Calculated properties

At the HSE06 ΔSCF on r2SCAN+rVV10 geometries level, an O atom (in C12H21O5Ti; bonded to C and Ti; accepting an H bond from O; one of 2 alike) of the adsorbed product of the step O-Ti(C5Me5)(OMe)2* + O3 → O-Ti(OMe)2(C5Me5O3)* (earlier: Ti(C5Me5)(OMe)3 binds at O-H and loses OMe as MeOH) on (101)-oriented α-cristobalite SiO2 with a single-silanol surface concentration of 4.9 × 10¹⁴ cm⁻² (coverage = 0.61/nm2) (remark: not checked against measurements; the product may have lower forms) shows a core-level O 1s binding-energy shift (relative to O bonded to C and Ti in gaseous Ti(C5Me5)(OMe)3) of 0.92 eV. According to HSE06 ΔSCF on r2SCAN geometries, an O atom (neighbours Ga at 1.85 Å (which has 4 O), Ga at 1.85 Å (4 O), Zn at 2.21 Å (4 O), Zn at 2.36 Å (5 O)) in amorphous Ga-Zn oxide (Ga:Zn = 1:1) (defect-free, quenched sample 4) (remark: not checked against measurements; a learned potential made the glass) has an O 1s binding energy relative to the average for oxygen in the defect-free film of 0.12 eV. According to PBEsol ΔSCF on r2SCAN+rVV10 geometries, an O atom (bonded to H and Si, and to Si of the surface) of intact adsorbed SiMe3(OH) on clean NiSi(010) (Pnma setting, b the shortest axis) (coverage = 0.89/nm2) (remark: not checked against measurements; the thin slab distorts; the surface is metastable, as it has a lower form) has a core-level O 1s binding-energy shift (relative to O bonded to H and Si in gaseous SiMe3(OH), after adding the adsorbate-free surface's work function) of 0.02 eV. At the r2SCAN ΔSCF on HSE06+D3(BJ) geometries level, an O atom (bonded to 1 H at 1.38 Å and 1 Si at 1.55 Å with an angle of 134°; 0.0 Å from the defect's centre; 1.5 Å into the amorphous SiO2 from the interface) at an O dangling bond (backed by one Si) (charge -1; 1.5 Å into the amorphous SiO2 from the interface) in a stack of non-crystalline SiO2 on top of a single MoS2 monolayer (remark: atoms' shifts narrowly missed their lab check; one small model of the interface) shows an oxygen 1s binding energy minus its average over the interior of the amorphous SiO2 lacking the defect of -4.15 eV. According to r2SCAN ΔSCF, the complex formed by Cu in an interstitial position and a Zr substitutional on Hf in monoclinic HfO2 in P21/c (charge -1, atom: O with 1 Cu at 2.02 Å, 2 Hf at 2.08 to 2.15 Å, 1 Zr at 2.17 Å and 1 O at 2.55 Å, 2.0 Å from the defect) (remark: such values missed their lab check) has an O 1s binding energy shift with respect to the corresponding site in the pristine bulk of -0.42 eV, a ΔE_B(O 1s) relative to the perfect-crystal O site average of -0.66 eV, an initial-state O 1s binding-energy shift with respect to the corresponding site in the pristine crystal of 0.02 eV and a screening contribution to the O 1s binding-energy shift with respect to the corresponding site in the pristine crystal of -0.44 eV. According to HSE06 ΔSCF on r2SCAN+rVV10 geometries, a surface O atom (bonded to 3 La, and to Al of the adsorbate; 0.4 Å below the adsorbate-free surface's top heavy atom) beside the adsorbed product of the step O-H* + O-AlMe2* → (O)2AlMe* + CH4 (earlier: AlMe3 monomer binds at O-H and loses Me as CH4) on hydroxylated hexagonal La2O3(0001), with 10.0 OH per nm² (coverage 0.83 per nm²) (remark: its lab check passed, but had no case like this; one of several forms of this termination; the surface is metastable, as it has a lower form; the substrate's O line converged slowly; the product may have lower forms; a little less sure, as it converged slowly) has an O 1s CLS relative to the substrate component of 0.60 eV. At the PBEsol ΔSCF on HSE06 geometries level, an O atom (bonded to 3 Al at 1.72 to 1.88 Å; 1.8 Å from the defect's centre; 3.2 Å into the amorphous Al2O3 from the interface) at an O vacancy (charge +2; 2.0 Å into the amorphous Al2O3 from the interface) in a stack of a-ZrO2-coated a-Al2O3 (remark: atoms' shifts narrowly missed their lab check; one small model of the interface; includes a wider rearrangement of the stack) shows an O 1s core-level shift relative to the same atom in the defect-free structure of 0.87 eV, an initial-state contribution to the O 1s core-level shift relative to the same atom without the defect of 1.09 eV and a final-state (screening) contribution to the O 1s binding energy shift relative to the same atom in the defect-free structure of -0.22 eV. At the r2SCAN ΔSCF level, an O atom (bonded to 3 Al at 1.73 to 1.82 Å; 2.8 Å from the defect's centre; 3.3 Å into the amorphous Al2O3 from the electrode's outer plane) at N on O's site (1.2 Å outside the electrode's outer plane) in a stack of amorphous Al2O3 sandwiched between W(110) electrodes with 6.2 additional O atoms/nm² (remark: atoms' shifts narrowly missed their lab check; one small model of the interface; the stack has a lower, rebuilt form) shows an O 1s core-level shift relative to the same atom in the defect-free structure of -0.20 eV. At the LAK ΔSCF on r2SCAN geometries level, an O atom (neighbours Zn at 1.97 Å (which has 4 O), Zn at 2.01 Å (4 O), In at 2.09 Å (5 O), In at 2.24 Å (5 O); 2.53 Å from the defect) at an O vacancy with one H 2.4 Å away (charge -1; as H on metal; the missing O was bonded to 2 In and 2 Zn; the metals nearest to the vacant site are In at 1.8 Å, Zn at 2.2 Å, In at 2.4 Å, Zn at 2.4 Å and Zn at 3.5 Å) in a-In-Zn-O (cation ratio In:Zn = 1:2) (remark: not checked against measurements; a learned potential made the glass; it may ionize in a larger cell; metals trap two of the electrons, and in HSE06 such forms are almost never as stable as charge +1; without the cell's charged background, about 0.2 eV higher per unit of positive charge) shows an O 1s binding energy relative to the average for oxygen in the defect-free film of 0.28 eV. According to LAK ΔSCF on r2SCAN geometries, a random atom in amorphous InGaZnO_x (In/Ga/Zn molar ratio 1/1/2) (defects: none) (remark: not checked against measurements; a learned potential made the glass) has a mean O 1s core-level binding-energy shift over 64 sites (relative to the O mean in the defect-free film) of -0.04 eV, a ΔBE(O 1s) relative to the O mean in the defect-free film (min of 64 sites) of -1.01 eV, an E_b(O 1s, highest of 64 sites) − E_b(O 1s, defect-free film mean) of 1.50 eV, a 1σ of the O 1s CLS (N = 64 sites) of 0.44 eV and an O 1s core-level binding energy shift relative to the O average in the defect-free film, averaged over the 5 sites bonded to 2 Ga and 1 Zn of 0.36 eV. At the r2SCAN ΔSCF level, an O atom (neighbours In at 2.13 Å (which has 6 O), In at 2.24 Å (5 O), In at 2.25 Å (5 O), In at 2.31 Å (5 O); 2.89 Å from the defect) at an O vacancy holding two H (charge 0; as two H on metals; the missing O was bonded to 3 In; nearest metals In at 2.0 Å, In at 2.1 Å, In at 2.2 Å, In at 3.3 Å and Zn at 3.3 Å) in a-In-Zn-O (cation ratio In:Zn = 5:1) (remark: not checked against measurements; a learned potential made the glass) shows an O 1s binding energy relative to the average for oxygen in the defect-free film of 0.14 eV. According to HSE06 ΔSCF, an O atom (bonded to 1 H at 0.99 Å and 2 Al at 1.82 to 1.83 Å; bonded to the added H; 4.6 Å into the amorphous Al2O3 from the interface) at an O vacancy with added 2 H (charge +2; 3.0 Å into the amorphous Al2O3 from the interface) in a stack of a-Al2O3-coated a-SiO2 (remark: atoms' shifts narrowly missed their lab check; one small model of the interface) has an oxygen 1s binding energy minus its average over the interior of the amorphous Al2O3 lacking the defect of 3.46 eV. At the HSE06 ΔSCF level, an added O atom (bonded to 3 Ga at 1.88 to 1.89 Å; 1.1 Å into the GaN from the interface at the N face (000-1) of GaN) at an N dangling bond (backed by three Ga) with O in place of the N (charge 0; 1.1 Å into the GaN from the interface at the N face (000-1) of GaN) in a stack of SiO2 on the polar planes of GaN (remark: atoms' shifts narrowly missed their lab check; one small model of the interface; includes this model's interface dipole) shows an oxygen 1s binding energy minus its average over the interior of the amorphous SiO2 lacking the defect of -0.54 eV. According to HSE06 ΔSCF on r2SCAN geometries, an O atom (neighbours In at 2.09 Å (which has 5 O), In at 2.10 Å (5 O), In at 2.23 Å (6 O); 2.7 Å from the defect) at an O vacancy holding one H (charge +1; as H on metal; the missing O was bonded to 2 In and 1 Ga; nearest metals Ga at 2.0 Å, In at 2.1 Å, In at 2.2 Å, In at 3.4 Å and In at 3.6 Å) in a-In-Ga-O (cation ratio In:Ga = 2:1) (remark: not checked against measurements; a learned potential made the glass; includes a lasting rearrangement of the glass; without the cell's charged background, about 0.2 eV higher per unit of positive charge) has an O 1s binding energy relative to the average for oxygen in the defect-free film of -0.25 eV. According to r2SCAN ΔSCF, an O atom (neighbours Ga at 1.90 Å (which has 4 O), Zn at 2.10 Å (4 O), In at 2.22 Å (5 O), In at 2.26 Å (6 O); 2.76 Å from the defect) at an O vacancy (charge +2; the missing O was bonded to 2 In, 1 Ga and 1 Zn; nearest metals Zn at 2.2 Å, In at 2.3 Å, In at 2.3 Å, Ga at 2.9 Å and Ga at 3.2 Å) in amorphous InGaZnO_x (In/Ga/Zn molar ratio 1/3/2) (remark: not checked against measurements; a learned potential made the glass; without the cell's charged background, about 0.2 eV higher per unit of positive charge) has an O 1s binding energy relative to the average for oxygen in the defect-free film of 0.06 eV. According to PBEsol ΔSCF on r2SCAN+rVV10 geometries, an O atom (in ClMoO2; bonded to Mo; accepting an H bond from O) of the adsorbed product of the step O-H* + MoO2Cl2 → O-MoO2Cl* + HCl on hydroxylated anatase TiO2(001), with 4.7 terminal OH per nm² (coverage 0.78 per nm²) (remark: not checked against measurements; the real surface's full reconstruction is left out; the product may have lower forms) has an O 1s core-electron binding energy shift (ΔCEBE) relative to O bound to Mo in an isolated MoO2Cl2 molecule of -1.73 eV. At the PBEsol ΔSCF on HSE06 geometries level, an O atom (bonded to 2 Si at 1.63 to 1.72 Å with an angle of 135°; 2.9 Å from the defect's centre; 0.5 Å into the Si from the interface) at a Si vacancy (charge -2; 2.1 Å into the Si from the interface) in a stack of Si(001)–SiO2 interface subjected to a biaxial compression of 1.5% (remark: atoms' shifts narrowly missed their lab check; one small model of the interface; includes this model's interface dipole) shows an oxygen 1s binding energy minus its average over the interior of the amorphous SiO2 lacking the defect of -2.70 eV, an initial-state part of ΔE_B(O 1s) w.r.t. the mean E_B of interior sites in amorphous SiO2 with the defect absent of -1.01 eV and a final-state relaxation component of the oxygen 1s photoemission shift from the average line inside the amorphous SiO2 before the defect is introduced of -1.69 eV. At the r2SCAN ΔSCF on HSE06 geometries level, an O atom (bonded to 1 Al at 1.77 Å, 1 Zn at 1.94 Å and 1 In at 2.14 Å; 2.5 Å from the defect's centre; 1.8 Å into the amorphous InGa3Zn2O8 from the interface) at N on O's site with added H (charge 0; 1.0 Å into the amorphous InGa3Zn2O8 from the interface) in a stack of a-Al2O3-coated a-InGa3Zn2O8 (remark: atoms' shifts narrowly missed their lab check; one small model of the interface) shows an O 1s core-level shift relative to the same atom in the defect-free structure of 0.01 eV. According to LAK ΔSCF on r2SCAN geometries, an O atom (bonded to 2 Si at 1.62 Å with an angle of 126°; 3.4 Å from the defect's centre; 4.2 Å into the amorphous SiO2 from the electrode's outer plane) at interstitial F (1.7 Å into the amorphous SiO2 from the electrode's outer plane) in a stack of amorphous SiO2 between Mo(110) electrodes with 1.8 more O per nm² (remark: atoms' shifts narrowly missed their lab check; one small model of the interface; the stack has a lower, rebuilt form; the shift's zero is unsure by a few tenths of an eV) has an O 1s core-level shift relative to the mean binding energy 3 to 5.5 Å from the metal in defect-free amorphous SiO2 of 0.02 eV. According to PBEsol ΔSCF on r2SCAN geometries, C on O's site next to Nb on Zr's site in monoclinic ZrO2 in P21/c (charge +3, on the O site with 3 Zr at 2.05 to 2.16 Å, atom: O with 1 C at 1.49 Å, 1 Nb at 2.13 Å and 2 Zr at 2.36 to 2.51 Å, 1.5 Å from the defect) (remark: such values missed their lab check) has an O 1s binding energy shift with respect to the corresponding site in the pristine bulk of 2.16 eV and a ΔE_B(O 1s) relative to the perfect-crystal O site average of 1.94 eV. According to r2SCAN ΔSCF on r2SCAN+rVV10 geometries, an O atom (in a molecule with no bond to the surface; bonded to C; one of 3 alike) of intact adsorbed tricarbonyl(2,3-dimethylbutadiene)ruthenium on amorphous Al2O3 with 7.2 OH per nm² (coverage 0.90 per nm²) (remark: not checked against measurements; one small patch, and a learned potential made the glass; the surface is metastable, as it has a lower form) has a core-level O 1s binding-energy shift (relative to O bonded to C in gaseous Ru(dmbd)(CO)3) of -0.15 eV, an initial-state part of the O 1s shift (relative to O bonded to C in gaseous Ru(dmbd)(CO)3) of 0.53 eV and a final-state (screening) part of the O 1s shift (relative to O bonded to C in gaseous Ru(dmbd)(CO)3) of -0.68 eV. At the PBEsol ΔSCF on HSE06 geometries level, an O atom (bonded to 1 Ge at 1.75 Å and 1 Hf at 2.10 Å with an angle of 155°; 3.2 Å from the defect's centre; 0.6 Å into the amorphous HfO2 from the interface) at a Ge dangling bond (backed by three Ge) with added F (charge 0; 0.1 Å into the amorphous HfO2 from the interface) in a stack of HfO2 on Ge(001) (remark: atoms' shifts narrowly missed their lab check; one small model of the interface; includes a wider rearrangement of the stack; atoms move off their sites) shows an O 1s core-level shift relative to the same atom in the defect-free structure of 0.41 eV, an initial-state contribution to the O 1s core-level shift relative to the same atom without the defect of 0.91 eV and a final-state (screening) contribution to the O 1s binding energy shift relative to the same atom in the defect-free structure of -0.50 eV. According to r2SCAN ΔSCF, the O atom (of those within 4 Å) whose 1s level changes most at an O vacancy holding two H (charge 0) in amorphous InGaZnO_x (In/Ga/Zn molar ratio 1/2/1) (remark: not checked against measurements; a learned potential made the glass; some sites include a lasting rearrangement of the glass) has a mean O 1s core-level binding-energy shift over 8 sites (relative to the O mean in the defect-free film) of -0.34 eV, a ΔBE(O 1s) relative to the O mean in the defect-free film (min of 8 sites) of -0.78 eV, an E_b(O 1s, highest of 8 sites) − E_b(O 1s, defect-free film mean) of 0.27 eV and a 1σ of the O 1s CLS (N = 8 sites) of 0.40 eV. According to HSE06 ΔSCF on r2SCAN geometries, an O atom (neighbours Ga at 1.82 Å (which has 4 O), Ga at 1.83 Å (4 O), Zn at 2.03 Å (4 O)) in amorphous Ga-Zn oxide (Ga:Zn = 2:1) (defect-free, quenched sample 3) (remark: not checked against measurements; a learned potential made the glass) has an O 1s binding energy relative to the average for oxygen in the defect-free film of 0.04 eV. According to HSE06 ΔSCF on r2SCAN geometries, a random atom in amorphous Ga-Zn oxide (Ga:Zn = 1:2) (defect-free) (remark: not checked against measurements; a learned potential made the glass) has an E_b(O 1s, highest of 56 sites) − E_b(O 1s, defect-free film mean) of 1.09 eV, a 1σ of the O 1s CLS (N = 56 sites) of 0.44 eV, an O 1s core-level binding energy shift relative to the O average in the defect-free film, averaged over the 12 sites bonded to 2 Ga and 1 Zn of 0.10 eV, an O 1s core-level binding energy shift relative to the O average in the defect-free film, averaged over the 5 sites bonded to 2 Ga and 2 Zn of 0.29 eV, an O 1s core-level binding energy shift relative to the O average in the defect-free film, averaged over the 11 sites bonded to 1 Ga and 2 Zn of -0.35 eV and an O 1s core-level binding energy shift relative to the O average in the defect-free film, averaged over the 18 sites bonded to 1 Ga and 3 Zn of 0.15 eV. At the r2SCAN ΔSCF on HSE06 geometries level, an O atom (bonded to 1 H at 0.98 Å, 1 Si at 1.66 Å and 1 Hf at 2.35 Å; bonded to the added H; 0.7 Å into the amorphous SiO2 from the interface) at interstitial H (charge +1; 0.9 Å into the amorphous SiO2 from the interface) in a stack of a-HfO2-coated a-SiO2 (remark: atoms' shifts narrowly missed their lab check; one small model of the interface) shows an O 1s core-level shift relative to the same atom in the defect-free structure of 2.96 eV. According to r2SCAN ΔSCF on r2SCAN+rVV10 geometries, an O atom (in a molecule with no bond to the surface; bonded to C and Si; accepting 2 H bonds from O) of intact adsorbed SiMe3(OEt) on Si(100)-(2×1) slab with one OH at the same end of every dimer in a row and one H at the opposite end (coverage = 0.85/nm2) (remark: not checked against measurements; the surface is metastable, as it has a lower form) has a core-level O 1s binding-energy shift (relative to O bonded to C and Si in gaseous SiMe3(OEt)) of 0.14 eV, an initial-state part of the O 1s shift (relative to O bonded to C and Si in gaseous SiMe3(OEt)) of 1.56 eV and a final-state (screening) part of the O 1s shift (relative to O bonded to C and Si in gaseous SiMe3(OEt)) of -1.42 eV. According to HSE06 ΔSCF on r2SCAN geometries, an O atom (neighbours Ga at 1.83 Å (which has 4 O), Ga at 1.85 Å (4 O), In at 2.53 Å (6 O); 2.79 Å from the defect) at an O vacancy (charge +2; the missing O was bonded to 1 In and 3 Ga; nearest metals Ga at 1.8 Å, Ga at 2.3 Å, In at 2.8 Å, Ga at 3.2 Å and Ga at 3.5 Å) in a-In-Ga-O (cation ratio In:Ga = 1:2) (remark: not checked against measurements; a learned potential made the glass; without the cell's charged background, about 0.2 eV higher per unit of positive charge) has an O 1s binding energy relative to the average for oxygen in the defect-free film of -0.20 eV. At the HSE06 ΔSCF on r2SCAN geometries level, a hydroxyl's O at interstitial H (charge +1) in amorphous In-Ga-Zn oxide (In:Ga:Zn = 1:1:4) (remark: a learned potential made the glass; without the cell's charged background, about 0.2 eV higher per unit of positive charge; most sites include a lasting rearrangement of the glass) shows a mean O 1s core-level binding-energy shift over 23 sites (relative to the O mean in the defect-free film) of 1.45 eV, a ΔBE(O 1s) relative to the O mean in the defect-free film (min of 23 sites) of 0.24 eV, an E_b(O 1s, highest of 23 sites) − E_b(O 1s, defect-free film mean) of 2.17 eV, an O 1s core-level binding energy shift relative to the O average in the defect-free film, averaged over the 4 sites bonded to 1 Ga and 2 Zn of 1.72 eV, an O 1s core-level binding energy shift relative to the O average in the defect-free film, averaged over the 6 sites bonded to 1 In and 2 Zn of 1.38 eV and an average O 1s chemical shift for oxygen bonded to 3 Zn (5 sites, relative to the mean oxygen binding energy in the defect-free film) of 1.32 eV. At the r2SCAN ΔSCF on r2SCAN+rVV10 geometries level, an O atom (in O2; bonded to O, and to Ga of the surface) of reacted O3 (split into O2 (on As and Ga) and O (on As and Ga)) on clean In0.5Ga0.5As(110) (coverage = 0.69/nm2) (remark: not checked against measurements; the alloy is an ordered stand-in; other products may be lower; less sure, as electrons probably drifted into a level that the hole pulls down) shows a core-level shift of O 1s with respect to the O bonded to 2 O in gaseous O3 of -11.35 eV and a ΔE_FS, final-state contribution to the O 1s BE shift relative to O bonded to 2 O in gaseous O3 of -4.51 eV. At the r2SCAN ΔSCF on HSE06 geometries level, an O atom (bonded to 3 Hf at 2.04 to 2.18 Å; 2.2 Å from the defect's centre; 2.9 Å into the amorphous HfO2 from the SiO2/HfO2 interface nearest the channel's upper face) at an O vacancy (charge +2; 1.1 Å into the amorphous HfO2 from the SiO2/HfO2 interface nearest the channel's upper face) in a stack of HfO2/SiO2 (IL)/Si(001) (remark: atoms' shifts narrowly missed their lab check; one small model of the interface; includes a wider rearrangement of the stack; a final state kept from drawing electrons into an empty level; includes this model's interface dipole) shows an O 1s BE shift vs. the mean BE inside defect-free a-SiO2 on the channel's top surface of -0.88 eV. According to r2SCAN ΔSCF, an O atom (of a hydroxyl; neighbours Ga at 1.92 Å (which has 5 O), In at 2.12 Å (5 O); H at 0.968 Å; 0.97 Å from the defect) at an O vacancy holding two H (charge +2; as one H on metal and a hydroxyl; the missing O was bonded to 3 Ga; nearest metals Ga at 1.9 Å, Ga at 1.9 Å, Ga at 3.1 Å, Ga at 3.8 Å and Ga at 3.9 Å) in amorphous In-Ga oxide (In:Ga = 1:5) (remark: a learned potential made the glass; without the cell's charged background, about 0.2 eV higher per unit of positive charge) has an O 1s binding energy relative to the average for oxygen in the defect-free film of 1.95 eV.